Relaxed structures from a DFT study of these cases:
- bis(ethylcyclopentadienyl)ruthenium adsorbed on a full inhibitor layer of FC6H4NH2 (bound by FC6H4NH2 → C6H5NF* + ½ H2; 2.5 per nm²) on bare Ru(0001)
- the reaction Ru(EtCp)2 → C14H17Ru* + H* (by C-H scission; Ru(EtCp)2 = bis(ethylcyclopentadienyl)ruthenium) at a full inhibitor layer of FC6H4NH2 (bound by FC6H4NH2 → C6H5NF* + ½ H2; 2.5 per nm²) on bare Ru(0001)
- the reaction [C6H4FN]H* + Ru(EtCp)2 → [C6H4FN]Ru(EtCp)* + EtCpH (Ru(EtCp)2 = bis(ethylcyclopentadienyl)ruthenium) at a full inhibitor layer of FC6H4NH2 (bound by FC6H4NH2 → C6H5NF* + ½ H2; 2.5 per nm²) on bare Ru(0001)
- bis(ethylcyclopentadienyl)ruthenium adsorbed on a full inhibitor layer of FC6H4NH2 (bound by FC6H4NH2 → C6H5NF* + ½ H2; 2.5 per nm²), less one molecule per cell, on bare Ru(0001)
- the reaction Ru(EtCp)2 → C14H17Ru* + H* (by C-H scission; Ru(EtCp)2 = bis(ethylcyclopentadienyl)ruthenium) at a full inhibitor layer of FC6H4NH2 (bound by FC6H4NH2 → C6H5NF* + ½ H2; 2.5 per nm²), less one molecule per cell, on bare Ru(0001)
- the reaction [C6H4FN]H* + Ru(EtCp)2 → [C6H4FN]Ru(EtCp)* + EtCpH (Ru(EtCp)2 = bis(ethylcyclopentadienyl)ruthenium) at a full inhibitor layer of FC6H4NH2 (bound by FC6H4NH2 → C6H5NF* + ½ H2; 2.5 per nm²), less one molecule per cell, on bare Ru(0001)

They can include metastable forms and reference structures, such as a clean host or a free molecule. Learned potentials proposed many of the starting structures, and made any amorphous part.

A slab (C38F4H38N4Ru101), relaxed in r2SCAN+rVV10 with the first 50 atoms held:
185
Lattice="13.485 0 0 -6.7425 11.6784 0 0 0 30" pbc="T T F"
Ru 0 1.557 6
Ru 2.697 1.557 6
Ru 5.394 1.557 6
Ru 8.091 1.557 6
Ru 10.788 1.557 6
Ru -1.349 3.893 6
Ru 1.348 3.893 6
Ru 4.045 3.893 6
Ru 6.742 3.893 6
Ru 9.439 3.893 6
Ru -2.697 6.229 6
Ru 0 6.229 6
Ru 2.697 6.229 6
Ru 5.394 6.229 6
Ru 8.091 6.229 6
Ru -4.046 8.564 6
Ru -1.349 8.564 6
Ru 1.348 8.564 6
Ru 4.045 8.564 6
Ru 6.742 8.564 6
Ru -5.394 10.9 6
Ru -2.697 10.9 6
Ru 0 10.9 6
Ru 2.697 10.9 6
Ru 5.394 10.9 6
Ru 1.348 0.779 8.126
Ru 4.045 0.779 8.126
Ru 6.742 0.779 8.126
Ru 9.439 0.779 8.126
Ru 12.136 0.779 8.126
Ru 0 3.114 8.126
Ru 2.697 3.114 8.126
Ru 5.394 3.114 8.126
Ru 8.091 3.114 8.126
Ru 10.788 3.114 8.126
Ru -1.349 5.45 8.126
Ru 1.348 5.45 8.126
Ru 4.045 5.45 8.126
Ru 6.742 5.45 8.126
Ru 9.439 5.45 8.126
Ru -2.697 7.786 8.126
Ru 0 7.786 8.126
Ru 2.697 7.786 8.126
Ru 5.394 7.786 8.126
Ru 8.091 7.786 8.126
Ru -4.046 10.121 8.126
Ru -1.349 10.121 8.126
Ru 1.348 10.121 8.126
Ru 4.045 10.121 8.126
Ru 6.742 10.121 8.126
Ru 10.784 1.552 10.248
Ru -1.339 3.894 10.236
Ru 9.439 3.888 10.213
Ru -2.689 6.222 10.243
Ru 2.698 6.228 10.23
Ru 8.089 6.219 10.248
Ru -4.042 8.571 10.236
Ru 1.353 8.566 10.245
Ru 6.73 8.574 10.244
Ru -5.396 10.914 10.248
Ru -2.693 10.897 10.217
Ru -0.003 1.559 10.257
Ru 2.691 1.559 10.255
Ru 5.399 1.553 10.253
Ru 8.095 1.553 10.259
Ru 1.357 3.898 10.26
Ru 4.039 3.902 10.266
Ru 6.75 3.897 10.27
Ru 0.006 6.234 10.251
Ru 5.389 6.242 10.276
Ru -1.35 8.562 10.25
Ru 4.051 8.562 10.253
Ru -0.006 10.898 10.266
Ru 2.69 10.906 10.26
Ru 5.402 10.905 10.262
Ru 8.114 7.789 12.246
Ru 9.446 0.743 12.304
Ru 1.288 0.789 12.304
Ru 4.055 0.791 12.298
Ru 12.166 0.774 12.294
Ru -0.003 3.068 12.281
Ru 5.392 3.118 12.285
Ru 8.078 3.104 12.343
Ru 10.825 3.095 12.334
Ru 4.052 5.434 12.334
Ru -1.362 5.466 12.285
Ru 6.754 5.481 12.343
Ru 9.458 5.494 12.296
Ru -2.669 7.773 12.283
Ru -0.007 7.756 12.288
Ru 5.434 7.869 12.347
Ru -4.056 10.107 12.324
Ru 1.382 10.125 12.285
Ru 6.726 10.101 12.345
Ru 4.007 10.171 12.285
Ru 6.763 0.769 12.352
Ru 2.678 3.092 12.351
Ru 1.264 5.447 12.372
Ru 2.688 7.805 12.355
Ru -1.317 10.054 12.361
N 6.266 8.961 14.064
C 10.636 4.653 14.348
C -3.744 11.556 14.326
C 4.226 0.632 14.408
C 9.296 2.565 14.396
C 10.588 3.212 14.402
C 2.508 4.586 14.437
C 8.146 4.779 14.422
C 3.727 5.377 14.443
C 9.429 5.441 14.425
C 1.169 6.68 14.373
C 3.649 6.815 14.439
C 2.38 7.485 14.416
H 7.04 8.363 14.362
C -2.448 9.434 14.377
C -3.73 10.113 14.385
H 4.706 11.14 14.416
C -1.249 11.609 14.44
N 6.639 0.666 14.487
N 2.637 3.232 14.472
C 8.085 3.331 14.477
C 1.229 5.251 14.507
N 7.019 5.554 14.461
C -1.223 10.165 14.504
H 2.083 0.356 14.672
H 9.277 1.527 14.73
H -1.922 5.115 14.694
H 0.254 7.187 14.69
H -2.463 8.391 14.704
H 7.417 0.062 14.758
H 4.181 1.63 14.83
H 1.77 2.798 14.793
H 6.248 4.991 14.812
H 9.467 6.438 14.85
H 7.199 2.845 14.875
H 0.383 4.689 14.893
H 4.482 7.367 14.851
H -0.335 9.683 14.904
H 4.542 4.908 14.981
F 11.56 2.603 15.176
F 2.269 8.624 15.195
F -4.666 9.526 15.226
C 5.659 9.401 15.259
C 4.843 10.533 15.315
H 6.525 7.806 16.413
C 5.887 8.684 16.444
C 4.257 10.941 16.504
H 10.39 0.156 16.553
H -6.377 11.384 16.68
H 4.379 3.018 16.86
C 0.926 0.581 16.975
H -0.641 2.176 17.104
H -3.723 11.483 17.126
C 2.336 0.635 17.215
C 0.395 1.891 17.196
H 5.227 0.734 17.336
C 2.69 1.975 17.575
C 1.481 2.744 17.571
C 5.307 9.082 17.639
C 4.5 10.206 17.649
C 4.07 2.513 17.787
H 1.412 3.798 17.805
C 5.1 1.453 18.149
H 6.075 1.903 18.34
H -4.861 9.609 18.44
H 4.036 3.288 18.56
H 5.479 8.534 18.557
F 3.953 10.606 18.815
H 4.792 0.904 19.041
Ru 1.289 1.142 19.039
H -4.058 8.282 19.303
C -4.737 9.13 19.414
H 7.776 8.734 19.714
H 6.363 10.672 20.077
H -3.19 10.425 20.176
C -4.206 10.121 20.443
C -6.461 11.46 20.406
C -5.045 11.351 20.595
C -0.117 1.12 20.706
H 12.363 1.507 20.65
C 2.164 0.959 21.022
C 1.05 1.85 21.088
H 3.189 1.205 21.259
H 1.082 2.889 21.378
H -4.128 9.622 21.418

A slab (C38F4H38N4Ru101), relaxed in r2SCAN+rVV10 with the first 50 atoms held:
185
Lattice="13.485 0 0 -6.7425 11.6784 0 0 0 30" pbc="T T F"
Ru 0 1.557 6
Ru 2.697 1.557 6
Ru 5.394 1.557 6
Ru 8.091 1.557 6
Ru 10.788 1.557 6
Ru -1.349 3.893 6
Ru 1.348 3.893 6
Ru 4.045 3.893 6
Ru 6.742 3.893 6
Ru 9.439 3.893 6
Ru -2.697 6.229 6
Ru 0 6.229 6
Ru 2.697 6.229 6
Ru 5.394 6.229 6
Ru 8.091 6.229 6
Ru -4.046 8.564 6
Ru -1.349 8.564 6
Ru 1.348 8.564 6
Ru 4.045 8.564 6
Ru 6.742 8.564 6
Ru -5.394 10.9 6
Ru -2.697 10.9 6
Ru 0 10.9 6
Ru 2.697 10.9 6
Ru 5.394 10.9 6
Ru 1.348 0.779 8.126
Ru 4.045 0.779 8.126
Ru 6.742 0.779 8.126
Ru 9.439 0.779 8.126
Ru 12.136 0.779 8.126
Ru 0 3.114 8.126
Ru 2.697 3.114 8.126
Ru 5.394 3.114 8.126
Ru 8.091 3.114 8.126
Ru 10.788 3.114 8.126
Ru -1.349 5.45 8.126
Ru 1.348 5.45 8.126
Ru 4.045 5.45 8.126
Ru 6.742 5.45 8.126
Ru 9.439 5.45 8.126
Ru -2.697 7.786 8.126
Ru 0 7.786 8.126
Ru 2.697 7.786 8.126
Ru 5.394 7.786 8.126
Ru 8.091 7.786 8.126
Ru -4.046 10.121 8.126
Ru -1.349 10.121 8.126
Ru 1.348 10.121 8.126
Ru 4.045 10.121 8.126
Ru 6.742 10.121 8.126
Ru 10.783 1.55 10.247
Ru -1.341 3.893 10.238
Ru 9.439 3.889 10.212
Ru -2.69 6.222 10.244
Ru 0.004 6.234 10.248
Ru 2.698 6.228 10.228
Ru 8.09 6.22 10.249
Ru -4.043 8.572 10.236
Ru -1.349 8.564 10.248
Ru 1.353 8.566 10.244
Ru 6.73 8.574 10.244
Ru -5.397 10.915 10.249
Ru -2.692 10.897 10.218
Ru -0.004 1.558 10.256
Ru 2.692 1.558 10.255
Ru 5.397 1.551 10.256
Ru 8.095 1.554 10.258
Ru 1.356 3.896 10.259
Ru 4.039 3.903 10.264
Ru 6.752 3.898 10.27
Ru 5.39 6.242 10.276
Ru 4.051 8.561 10.252
Ru -0.004 10.899 10.265
Ru 2.692 10.905 10.261
Ru 5.402 10.904 10.262
Ru 8.113 7.792 12.245
Ru 9.451 0.739 12.304
Ru 1.286 0.788 12.304
Ru 4.052 0.788 12.301
Ru 12.165 0.77 12.294
Ru -0.004 3.067 12.28
Ru 2.68 3.093 12.345
Ru 5.393 3.118 12.284
Ru 8.08 3.108 12.332
Ru 10.825 3.092 12.334
Ru 4.052 5.436 12.33
Ru -1.364 5.468 12.285
Ru 6.751 5.475 12.346
Ru 9.463 5.499 12.31
Ru -2.667 7.779 12.281
Ru -0.004 7.757 12.286
Ru 5.436 7.868 12.347
Ru -4.055 10.11 12.328
Ru 1.386 10.127 12.285
Ru 6.725 10.102 12.348
Ru 4.009 10.17 12.286
Ru 6.763 0.773 12.352
Ru 1.263 5.447 12.366
Ru 2.689 7.804 12.356
Ru -1.315 10.055 12.362
N 6.286 8.949 14.061
C 10.634 4.743 14.338
H 7.065 8.35 14.346
C 4.211 0.612 14.417
C 9.384 2.599 14.396
C 10.646 3.297 14.399
C 2.504 4.596 14.427
C 8.145 4.766 14.426
C 3.72 5.392 14.438
C 9.399 5.48 14.437
C 1.154 6.684 14.369
C 3.632 6.831 14.44
C 2.362 7.493 14.417
C -2.418 9.417 14.371
C -3.711 10.079 14.394
C -3.749 11.519 14.363
C -1.252 11.609 14.443
N 6.625 0.684 14.485
N 2.641 3.242 14.455
C 8.14 3.317 14.466
C 1.221 5.254 14.499
N 6.988 5.495 14.469
C -1.204 10.166 14.502
H 4.752 11.132 14.482
H 2.075 0.304 14.722
H 9.405 1.562 14.733
H -1.938 5.24 14.675
H 0.237 7.185 14.689
H -2.419 8.373 14.694
H 7.412 0.094 14.76
H 4.158 1.612 14.834
H 1.779 2.799 14.777
H 6.239 4.888 14.792
H 7.275 2.797 14.867
H 0.374 4.687 14.875
H 9.397 6.48 14.858
H 4.462 7.383 14.855
H -0.308 9.696 14.9
H 4.533 4.933 14.987
F 11.648 2.747 15.18
F 2.245 8.636 15.189
F -4.636 9.452 15.216
C 5.682 9.359 15.269
C 4.88 10.497 15.361
H 6.518 7.706 16.364
C 5.893 8.593 16.427
H 10.409 0.067 16.637
C 4.28 10.856 16.558
H 4.29 2.946 16.712
H -0.703 1.452 16.807
C 0.349 1.423 17.036
H -5.939 10.912 17.012
C 1.148 0.247 17.154
H 0.883 3.588 17.231
C 1.196 2.555 17.253
C 2.487 0.657 17.443
H 2.902 4.895 17.378
C 2.529 2.088 17.501
H 3.339 0.003 17.566
C 5.304 8.946 17.632
C 3.759 2.921 17.673
C 4.503 10.074 17.675
C 3.484 4.349 18.125
H 4.416 4.896 18.277
H 4.429 2.423 18.381
H 5.463 8.361 18.529
F 3.933 10.427 18.847
Ru 1.186 1.323 19.049
H -5.275 9.69 18.972
H 2.921 4.359 19.061
C -5.382 9.404 20.02
H 7.841 8.345 20.067
H 6.077 10.122 20.21
H 12.089 0.967 20.389
H -4.407 9.521 20.498
C -0.344 1.103 20.589
C 0.609 0.044 20.73
H -0.126 3.326 20.746
C 7.043 10.259 20.702
C 0.328 2.348 20.774
C 1.876 0.652 21.004
C 1.703 2.068 21.033
H 2.802 0.128 21.183
H 2.473 2.795 21.243
H 6.91 9.915 21.735

A slab (C24F4H20N4Ru100), relaxed in r2SCAN+rVV10 with the first 50 atoms held:
152
Lattice="13.485 0 0 -6.7425 11.6784 0 0 0 27.5" pbc="T T F"
Ru 0 1.557 6
Ru 2.697 1.557 6
Ru 5.394 1.557 6
Ru 8.091 1.557 6
Ru 10.788 1.557 6
Ru -1.349 3.893 6
Ru 1.348 3.893 6
Ru 4.045 3.893 6
Ru 6.742 3.893 6
Ru 9.439 3.893 6
Ru -2.697 6.229 6
Ru 0 6.229 6
Ru 2.697 6.229 6
Ru 5.394 6.229 6
Ru 8.091 6.229 6
Ru -4.046 8.564 6
Ru -1.349 8.564 6
Ru 1.348 8.564 6
Ru 4.045 8.564 6
Ru 6.742 8.564 6
Ru -5.394 10.9 6
Ru -2.697 10.9 6
Ru 0 10.9 6
Ru 2.697 10.9 6
Ru 5.394 10.9 6
Ru 1.348 0.779 8.126
Ru 4.045 0.779 8.126
Ru 6.742 0.779 8.126
Ru 9.439 0.779 8.126
Ru 12.136 0.779 8.126
Ru 0 3.114 8.126
Ru 2.697 3.114 8.126
Ru 5.394 3.114 8.126
Ru 8.091 3.114 8.126
Ru 10.788 3.114 8.126
Ru -1.349 5.45 8.126
Ru 1.348 5.45 8.126
Ru 4.045 5.45 8.126
Ru 6.742 5.45 8.126
Ru 9.439 5.45 8.126
Ru -2.697 7.786 8.126
Ru 0 7.786 8.126
Ru 2.697 7.786 8.126
Ru 5.394 7.786 8.126
Ru 8.091 7.786 8.126
Ru -4.046 10.121 8.126
Ru -1.349 10.121 8.126
Ru 1.348 10.121 8.126
Ru 4.045 10.121 8.126
Ru 6.742 10.121 8.126
Ru 10.783 1.552 10.248
Ru -1.343 3.893 10.238
Ru 9.44 3.888 10.21
Ru -2.689 6.222 10.243
Ru 0.004 6.233 10.249
Ru 2.699 6.228 10.227
Ru 8.088 6.22 10.248
Ru -4.043 8.573 10.238
Ru -1.35 8.564 10.249
Ru 1.352 8.566 10.244
Ru 6.73 8.574 10.244
Ru -5.396 10.915 10.247
Ru -2.693 10.898 10.22
Ru -0.004 1.558 10.255
Ru 2.692 1.559 10.257
Ru 5.395 1.551 10.258
Ru 8.095 1.554 10.258
Ru 1.357 3.897 10.26
Ru 4.039 3.903 10.266
Ru 6.75 3.898 10.269
Ru 5.39 6.241 10.277
Ru 4.052 8.56 10.252
Ru -0.006 10.899 10.265
Ru 2.691 10.906 10.26
Ru 5.401 10.904 10.261
Ru 8.113 7.79 12.246
Ru 9.45 0.74 12.304
Ru 1.286 0.788 12.3
Ru 4.051 0.789 12.31
Ru 12.167 0.772 12.292
Ru -0.004 3.068 12.277
Ru 5.392 3.117 12.284
Ru 8.079 3.109 12.326
Ru 10.826 3.092 12.346
Ru 4.053 5.432 12.339
Ru -1.363 5.468 12.287
Ru 6.756 5.473 12.346
Ru 9.459 5.496 12.298
Ru -2.667 7.776 12.283
Ru -0.006 7.757 12.287
Ru 2.688 7.804 12.344
Ru 5.439 7.868 12.349
Ru -4.056 10.111 12.331
Ru 1.385 10.128 12.284
Ru 6.725 10.102 12.345
Ru 4.01 10.168 12.286
Ru 6.764 0.772 12.351
Ru 2.676 3.09 12.352
Ru 1.265 5.445 12.36
Ru -1.316 10.055 12.361
N 6.277 8.964 14.061
C 10.663 4.696 14.342
C 4.221 0.616 14.433
C 9.393 2.569 14.399
C 10.66 3.254 14.419
C 2.488 4.578 14.44
C 8.17 4.748 14.42
C 3.725 5.34 14.45
C 9.432 5.448 14.425
C 1.198 6.703 14.357
C 3.68 6.777 14.432
C 2.427 7.48 14.405
H 7.058 8.377 14.362
C -2.424 9.42 14.368
C -3.713 10.088 14.399
C -3.74 11.529 14.386
C -1.246 11.607 14.444
N 6.636 0.674 14.482
N 2.584 3.222 14.487
C 8.154 3.3 14.46
C 1.225 5.274 14.493
N 7.019 5.489 14.464
C -1.206 10.162 14.5
H 4.792 11.187 14.455
H 2.082 0.315 14.739
H 9.399 1.531 14.732
H 1.68 2.819 14.738
H -1.909 5.19 14.68
H 0.295 7.23 14.675
H -2.428 8.376 14.689
H 7.421 0.081 14.754
H 4.176 1.617 14.847
H 6.266 4.895 14.802
H 4.526 7.311 14.837
H 7.285 2.785 14.86
H 0.364 4.738 14.881
H 9.443 6.445 14.852
H -0.313 9.688 14.899
H 4.535 4.854 14.979
F 11.66 2.684 15.183
F 2.343 8.614 15.193
F -4.64 9.466 15.221
C 5.645 9.38 15.254
C 4.866 10.535 15.328
H 6.418 7.709 16.365
C 5.8 8.602 16.41
C 4.224 10.892 16.504
H 10.376 0.119 16.572
C 5.167 8.95 17.593
C 4.379 10.088 17.616
H 5.277 8.354 18.49
F 3.762 10.431 18.764

A slab (C38F4H38N4Ru101), relaxed in r2SCAN+rVV10 with the first 50 atoms held:
185
Lattice="13.485 0 0 -6.7425 11.6784 0 0 0 30" pbc="T T F"
Ru 0 1.557 6
Ru 2.697 1.557 6
Ru 5.394 1.557 6
Ru 8.091 1.557 6
Ru 10.788 1.557 6
Ru -1.349 3.893 6
Ru 1.348 3.893 6
Ru 4.045 3.893 6
Ru 6.742 3.893 6
Ru 9.439 3.893 6
Ru -2.697 6.229 6
Ru 0 6.229 6
Ru 2.697 6.229 6
Ru 5.394 6.229 6
Ru 8.091 6.229 6
Ru -4.046 8.564 6
Ru -1.349 8.564 6
Ru 1.348 8.564 6
Ru 4.045 8.564 6
Ru 6.742 8.564 6
Ru -5.394 10.9 6
Ru -2.697 10.9 6
Ru 0 10.9 6
Ru 2.697 10.9 6
Ru 5.394 10.9 6
Ru 1.348 0.779 8.126
Ru 4.045 0.779 8.126
Ru 6.742 0.779 8.126
Ru 9.439 0.779 8.126
Ru 12.136 0.779 8.126
Ru 0 3.114 8.126
Ru 2.697 3.114 8.126
Ru 5.394 3.114 8.126
Ru 8.091 3.114 8.126
Ru 10.788 3.114 8.126
Ru -1.349 5.45 8.126
Ru 1.348 5.45 8.126
Ru 4.045 5.45 8.126
Ru 6.742 5.45 8.126
Ru 9.439 5.45 8.126
Ru -2.697 7.786 8.126
Ru 0 7.786 8.126
Ru 2.697 7.786 8.126
Ru 5.394 7.786 8.126
Ru 8.091 7.786 8.126
Ru -4.046 10.121 8.126
Ru -1.349 10.121 8.126
Ru 1.348 10.121 8.126
Ru 4.045 10.121 8.126
Ru 6.742 10.121 8.126
Ru 10.793 1.555 10.245
Ru -1.346 3.88 10.229
Ru 9.447 3.892 10.241
Ru -2.696 6.221 10.234
Ru 0.002 6.231 10.243
Ru 2.691 6.223 10.224
Ru 8.083 6.219 10.228
Ru -4.041 8.568 10.229
Ru -1.344 8.565 10.245
Ru 1.352 8.566 10.233
Ru 4.049 8.555 10.244
Ru 6.729 8.576 10.246
Ru -5.402 10.908 10.247
Ru -2.69 10.897 10.225
Ru 5.395 1.541 10.257
Ru -0.02 1.552 10.268
Ru 2.694 1.554 10.262
Ru 8.094 1.556 10.257
Ru 1.353 3.891 10.258
Ru 4.035 3.893 10.25
Ru 6.754 3.897 10.258
Ru 5.382 6.235 10.262
Ru -0.004 10.899 10.255
Ru 2.7 10.903 10.254
Ru 5.401 10.903 10.261
Ru 8.102 7.788 12.226
Ru 9.46 0.749 12.281
Ru 1.321 0.784 12.288
Ru 4.051 0.772 12.326
Ru 6.795 0.776 12.346
Ru -0.007 3.079 12.281
Ru 2.69 3.096 12.339
Ru 5.399 3.105 12.272
Ru 8.096 3.122 12.303
Ru 4.034 5.436 12.302
Ru 6.713 5.441 12.332
Ru -1.384 5.459 12.251
Ru -2.663 7.794 12.259
Ru 0.015 7.752 12.274
Ru 5.437 7.822 12.333
Ru -4.034 10.1 12.32
Ru 1.394 10.117 12.272
Ru 3.962 10.118 12.297
Ru 12.152 0.812 12.429
Ru 1.256 5.438 12.356
Ru 9.475 5.522 12.362
Ru 2.701 7.786 12.383
Ru -1.305 10.04 12.377
Ru 6.775 10.041 12.392
Ru 10.78 3.119 12.451
H 5.392 10.893 13.189
N 6.416 8.714 14.061
H 7.276 8.191 14.255
C 4.411 0.646 14.439
C 8.356 3.343 14.439
C 2.513 4.632 14.408
C 8.03 4.752 14.426
N 6.749 5.215 14.445
C -3.047 5.341 14.371
C 3.661 5.517 14.408
C 9.074 5.747 14.45
C 0.987 6.605 14.366
C 3.44 6.951 14.449
C 2.131 7.495 14.431
C -2.301 9.449 14.367
C -3.582 10.144 14.373
C -3.556 11.591 14.403
N 6.812 0.661 14.489
C 9.758 2.945 14.51
N 2.734 3.282 14.451
C 10.782 3.936 14.477
C 1.182 5.184 14.477
C -1.069 10.163 14.511
C -1.072 11.608 14.452
C 12.23 0.959 14.588
H 7.606 0.061 14.718
H 6.13 4.43 14.657
H -2.28 6.03 14.72
H 0.037 7.017 14.71
H -2.335 8.406 14.691
H 4.187 10.096 14.738
H 2.297 0.393 14.781
H 4.401 1.66 14.825
H 12.045 1.991 14.815
H 1.893 2.808 14.782
H 0.377 4.555 14.842
H 8.818 6.739 14.807
H 11.367 0.388 14.94
H 7.623 2.663 14.868
H 4.217 7.549 14.896
H -0.181 9.667 14.888
H 9.989 1.996 14.98
H 4.519 5.167 14.962
H 0.767 1.284 15.109
F 1.894 8.655 15.148
H -6.387 11.253 15.074
F -4.505 9.561 15.246
F -1.596 3.79 15.313
C -0.018 0.561 15.365
C 5.875 8.912 15.354
C 4.713 9.649 15.58
H 7.357 7.661 16.289
C 6.471 8.265 16.446
H 1.788 3.905 16.725
H 3.492 1.538 16.806
H 4.602 3.776 16.796
C 4.169 9.764 16.848
C -0.235 0.553 16.859
H 5.785 2.471 16.973
H 3.264 10.332 17.021
H 11.447 1.85 17.166
C 4.948 2.979 17.458
H -5.384 10.828 17.547
C 12.186 1.184 17.585
C 3.807 2.001 17.744
C 1.722 3.572 17.747
C 5.931 8.36 17.718
C -6.236 11.445 17.795
C 4.79 9.12 17.901
H 4.157 1.189 18.388
C 2.622 2.655 18.381
H 5.312 3.443 18.377
Ru 0.595 1.844 18.453
H -0.054 4.694 18.527
H 6.387 7.86 18.562
C 0.755 4.001 18.706
C 12.259 0.766 18.949
F 4.266 9.225 19.135
C 6.638 11.569 19.081
H 11.586 1.058 19.74
C 2.205 2.535 19.745
C 1.053 3.357 19.945
H 6.955 11.077 19.988
H 2.68 1.914 20.49
H 0.506 3.47 20.869

A slab (C38F4H38N4Ru101), relaxed in r2SCAN+rVV10 with the first 50 atoms held:
185
Lattice="13.485 0 0 -6.7425 11.6784 0 0 0 30" pbc="T T F"
Ru 0 1.557 6
Ru 2.697 1.557 6
Ru 5.394 1.557 6
Ru 8.091 1.557 6
Ru 10.788 1.557 6
Ru -1.349 3.893 6
Ru 1.348 3.893 6
Ru 4.045 3.893 6
Ru 6.742 3.893 6
Ru 9.439 3.893 6
Ru -2.697 6.229 6
Ru 0 6.229 6
Ru 2.697 6.229 6
Ru 5.394 6.229 6
Ru 8.091 6.229 6
Ru -4.046 8.564 6
Ru -1.349 8.564 6
Ru 1.348 8.564 6
Ru 4.045 8.564 6
Ru 6.742 8.564 6
Ru -5.394 10.9 6
Ru -2.697 10.9 6
Ru 0 10.9 6
Ru 2.697 10.9 6
Ru 5.394 10.9 6
Ru 1.348 0.779 8.126
Ru 4.045 0.779 8.126
Ru 6.742 0.779 8.126
Ru 9.439 0.779 8.126
Ru 12.136 0.779 8.126
Ru 0 3.114 8.126
Ru 2.697 3.114 8.126
Ru 5.394 3.114 8.126
Ru 8.091 3.114 8.126
Ru 10.788 3.114 8.126
Ru -1.349 5.45 8.126
Ru 1.348 5.45 8.126
Ru 4.045 5.45 8.126
Ru 6.742 5.45 8.126
Ru 9.439 5.45 8.126
Ru -2.697 7.786 8.126
Ru 0 7.786 8.126
Ru 2.697 7.786 8.126
Ru 5.394 7.786 8.126
Ru 8.091 7.786 8.126
Ru -4.046 10.121 8.126
Ru -1.349 10.121 8.126
Ru 1.348 10.121 8.126
Ru 4.045 10.121 8.126
Ru 6.742 10.121 8.126
Ru 10.776 1.552 10.242
Ru -1.344 3.89 10.233
Ru 9.437 3.891 10.217
Ru -2.692 6.224 10.239
Ru 0.008 6.235 10.238
Ru 2.694 6.227 10.23
Ru 8.094 6.218 10.244
Ru -4.039 8.57 10.233
Ru -1.348 8.562 10.241
Ru 1.347 8.567 10.225
Ru 4.047 8.558 10.246
Ru 6.733 8.574 10.244
Ru -2.695 10.899 10.226
Ru 0.01 1.55 10.265
Ru 5.391 1.547 10.258
Ru 2.692 1.55 10.253
Ru 8.092 1.555 10.261
Ru 1.355 3.891 10.256
Ru 4.038 3.9 10.254
Ru 6.756 3.894 10.272
Ru 5.39 6.236 10.262
Ru -5.39 10.92 10.258
Ru -0.006 10.9 10.252
Ru 2.694 10.901 10.264
Ru 5.4 10.9 10.252
Ru 8.117 7.788 12.233
Ru 9.444 0.747 12.32
Ru 4.046 0.766 12.301
Ru 6.737 0.781 12.337
Ru 12.159 0.779 12.312
Ru -0.006 3.113 12.275
Ru 2.714 3.11 12.338
Ru 5.382 3.119 12.283
Ru 8.087 3.103 12.339
Ru 10.812 3.106 12.303
Ru -1.359 5.457 12.269
Ru 4.055 5.466 12.304
Ru 6.74 5.468 12.331
Ru 9.482 5.501 12.341
Ru -2.67 7.793 12.269
Ru 0.021 7.753 12.266
Ru 5.429 7.841 12.323
Ru 1.375 10.117 12.294
Ru 4.012 10.146 12.294
Ru 6.737 10.053 12.327
Ru 1.231 0.784 12.383
Ru 1.266 5.445 12.374
Ru 2.708 7.791 12.391
Ru -1.305 10.033 12.37
Ru -4.034 10.106 12.364
H 2.63 10.948 13.421
N 6.346 8.791 14.05
C 0.032 0.62 14.244
H 12.386 0.797 14.25
C 10.531 4.862 14.328
H 7.14 8.181 14.272
C 4.16 0.448 14.411
C 9.358 2.662 14.414
N 2.966 3.398 14.42
C 10.592 3.408 14.359
C 2.645 4.73 14.405
C 8.059 4.78 14.431
C 3.73 5.683 14.411
C 0.986 6.595 14.397
C 2.076 7.548 14.45
C -2.19 9.255 14.369
C -3.532 9.803 14.409
C -3.707 11.212 14.435
C -1.248 11.564 14.434
N 6.562 0.734 14.466
C 8.101 3.334 14.478
C 1.277 5.19 14.496
N 6.876 5.452 14.46
C 9.281 5.548 14.462
C 3.415 7.103 14.459
C -1.065 10.133 14.501
H 4.485 10.645 14.631
H 6.856 11.26 14.575
H 6.148 4.788 14.718
H -2.047 5.368 14.668
H -2.083 8.218 14.695
H 7.394 0.216 14.752
H 9.434 1.638 14.776
H 2.189 2.873 14.809
H 0.02 6.946 14.755
H 4.043 1.428 14.865
H 7.239 2.793 14.86
H 0.522 4.512 14.882
H 9.236 6.552 14.873
H 4.137 7.758 14.919
H -0.116 9.754 14.865
H -4.63 11.543 14.872
H 4.589 5.381 14.994
F 1.788 8.707 15.143
H 0.25 2.542 15.244
F 11.589 2.926 15.198
F -4.421 9.057 15.181
C 5.79 9.08 15.314
C 0.542 1.504 15.394
H 1.632 1.47 15.397
C 4.801 10.05 15.485
H 6.94 7.556 16.303
C 6.192 8.331 16.431
C 4.209 10.264 16.719
C 0.143 1.058 16.77
H 3.442 11.017 16.853
H 3.476 2.875 17.013
H 5.148 1.118 17.134
H -5.257 10.958 17.074
H -2.907 11.627 17.291
H -1.42 2.52 17.43
C -5.996 11.639 17.473
C -0.805 1.664 17.658
C 5.607 8.536 17.67
C 4.714 0.361 17.791
H 1.588 4.623 17.798
C 4.624 9.501 17.794
H -1.291 11.242 17.904
C 3.013 2.903 17.99
C 2.009 3.833 18.404
Ru 1.192 1.82 18.508
H 5.904 7.957 18.536
C -6.559 11.582 18.783
C 12.71 0.957 18.899
F 4.063 9.711 19.001
C 4.337 0.948 19.145
C 3.295 2.022 19.086
H 7.173 10.863 19.55
H 5.236 1.365 19.617
H 3.985 0.156 19.813
H 12.113 1.176 19.771
C 1.664 3.536 19.759
C 2.455 2.423 20.175
H 0.931 4.056 20.357
H 2.427 1.951 21.147
